La3NiAl2O9 (P321) by r²SCAN+U => electrons per atom (filled shells, Al 3p) 0.6, band centre from the Fermi level (filled shells, Al 3p) -4.48 eV, electrons per atom (filled shells, O 2p) 5.0, band centre from the Fermi level (filled shells, O 2p) -2.81 eV
CaMg₃Ni₈ (R3m) by r2SCAN meta-GGA => log moment slope with log volume 2.78, hydrostatic bulk modulus 124 GPa
NaSrTmCl₆ (P3̄1c) by r²SCAN+rVV10 (remark: 4f levels left out) => energy above hull 29 meV/atom, density 3.25 g/cm³
Zr₂Cu₇ (C2/m) by r2SCAN meta-GGA => unscreened plasma energy of free electrons 3.61 eV, least unscreened plasma energy over polarisations 3.19 eV, lowest plasmon 13.87 eV, plasmonic quality −ε1/ε2 at 633 nm 0.40, sunlight absorbed by an opaque piece 37 %, daylight through a 10 nm film 26 %
MnTi₃V₂(PO₄)₆ (R3) by r²SCAN+U => field gradient Vzz (Mn) 2.77 ×10²¹ V/m², field gradient's asymmetry (Mn) 0.00, quadrupole coupling size (Mn) 22.1 MHz, highest NQR line (Mn) 6.62 MHz
MnCo5 (P-62m) by r2SCAN meta-GGA => states at the Fermi level per eV per atom of its element (Mn 3d) 0.49, states at the Fermi level per eV per atom of its element (Co 3d) 0.63
Pd2CuSn (Pmma) by r2SCAN meta-GGA => states at Fermi level with spin-orbit coupling 0.56 per eV per atom
ScPt6Zn5 (Cmmm) by r2SCAN meta-GGA => reflectance (450 nm) 52 %, reflectance (550 nm) 51 %, reflectance (633 nm) 52 %, reflectance (650 nm) 54 %
Co₂CrAl (Fm3̄m) by r²SCAN + spin-orbit coupling => orbital moments (spins along a, Co) 0.015 μB
Sr3In3Al2 (Cmcm) by r2SCAN meta-GGA => energy of formation -0.49 eV per atom
CaYCu₃ (Cmcm) by r2SCAN meta-GGA => nearest neighbours (Cu–Cu) 2.37 Å, nearest neighbours (Ca–Cu) 2.92 Å, nearest neighbours (Y–Cu) 2.99 Å
Pd₂PtSb (P4/mmm) by r2SCAN meta-GGA => plasma frequency 4.80 eV, rms Fermi velocity 4.27 ×10⁵ m/s, resistivity times mean free path 10.6 ×10⁻¹⁶ Ω m², lowest plasma frequency 3.94 eV, highest plasma frequency 5.18 eV, resistivity times mean free path along best axis 9.20 ×10⁻¹⁶ Ω m²
CsCdH (Cmcm) by r²SCAN+rVV10 => mean Bader basin volume (Cs) 39.8 Å³, mean Bader basin volume (Cd) 31.4 Å³, mean Bader basin volume (H) 14.9 Å³
RbTl₂NpCl₈ (P2/m) by HSE06 hybrid DFT => calculated band gap 0.23 eV
MgRh₅ (Cmmm) by r2SCAN meta-GGA => mean Bader basin volume (Mg) 4.9 Å³, mean Bader basin volume (Rh) 15.9 Å³
Rb3NaPa2Te6 (C2/m) by HSE06 hybrid DFT => calculated least direct gap 2.53 eV